DFT results

revTPSS run on silver lithium chloride AgLiCl₂ in R-3m, (10-10) surface plane, 8.6 Å thick film finished: ionisation energy = 5.89 eV
GGA-PBEsol run on CdSnSb2 in R3m, Bi substituting for Sn, 1 in 7 finished: DOS near E_F (about ±0.4 eV) = 0.262 states/eV per atom
r²SCAN+D4 run on CuPt-ordered GaInSb₂, (11-20) surface plane, 11.2 Å thick film finished: calculated direct gap E_g,dir = 0.768 eV; vs measured: bulk Ga0.5In0.5Sb (alloy, F-43m): band gap 0.34 eV
HSE06@PBE run on potassium tantalum niobium oxide K₂TaNbO₆ in P4/mmm, ruthenium replacing niobium, 1 out of 4 (remark: doubtful) finished: calculated widest DOS gap near the Fermi level E_F = 1.967 eV; vs measured: undoped KTa0.5Nb0.5O3 (alloy): band gap 3.6 eV
GLLB-SC run on BiSbTe₃ in R3m finished: calculated direct gap E_g,dir = 0.329 eV
MACE-MPA-0 (machine-learned potential) run on strontium copper antimonide SrCu₂Sb₂ in P4/nmm, (100) surface plane, 6.9 Å thick film finished: surface energy = 0.55 J m-2
rSCAN run on rubidium oxide RbO in Immm finished: calculated band gap = 2.29 eV
LDA run on hafnium zirconium sulfide HfZrS₄ in P-3m1, niobium replacing zirconium, 1 out of 9 (remark: doubtful) finished: total magnetic moment per cell = 0.030 μ_B, largest single-site spin moment (m_max) = 0.008 μ_B
GGA-PBEsol run on calcium vanadium oxide CaV₂O₆ in C2/m, (110) surface plane, 13.7 Å thick film finished: ⟨d_NN⟩ = 1.760 angstrom, z_max − z_min of the slab's atomic positions = 12.86 angstrom, minimum atomic pair distance r_min = 1.630 angstrom
GGA-PBEsol run on strontium copper zinc germanide SrCuZnGe₂ in I-4m2, (100) surface plane, 8.5 Å thick film finished: surface energy = 1.03 J m-2
r²SCAN run on cadmium mercury telluride CdHg₃Te₄ in P-43m finished: K_0 = 40 GPa
r²SCAN run on intermetallic RuRh in C2/m, (001) surface plane, 8.2 Å thick film finished: calculated band gap = 0.00 eV